At the r2SCAN+U level, Ni3Zn2O8 [R-3m, #166] shows a heat of formation of -0.92 eV atom⁻¹.
According to r2SCAN meta-GGA, AlPtFe [P63/mmc, #194] has a heat of formation of -0.60 eV atom⁻¹.
According to r2SCAN meta-GGA, Pd2Th3Ge4 [C2/m, #12] has a heat of formation of -0.92 eV atom⁻¹.
According to r2SCAN meta-GGA, Sc2SbSe [P63/mmc, #194] has a heat of formation of -1.48 eV atom⁻¹.
According to r2SCAN meta-GGA, TlNa5O4 [Pbca, #61] has a heat of formation of -1.34 eV atom⁻¹.
According to r2SCAN meta-GGA, AlMn4B5 [Cmcm, #63] has a heat of formation of -0.38 eV atom⁻¹.
According to r2SCAN meta-GGA, Re4WC3 [P-6m2, #187] has a heat of formation of -0.09 eV atom⁻¹.
At the r2SCAN meta-GGA level, Sc4Hf3Zr2C6N2HF [R3m, #160] shows a heat of formation of -1.43 eV atom⁻¹.
At the r2SCAN meta-GGA level, LiTa2O4N [Cmcm] shows a heat of formation of -2.59 eV atom⁻¹.
At the r2SCAN+rVV10 level, Ta4Se2S5 [R3, #146] shows a heat of formation of -1.18 eV atom⁻¹.
According to DFT-LDA, indium monobismuthide (InBi) [P4/nmm, #129] has a heat of formation of -0.01 eV atom⁻¹.
According to r2SCAN+rVV10, ZnCs4Se4 [P21212, #18] has a heat of formation of -1.07 eV atom⁻¹.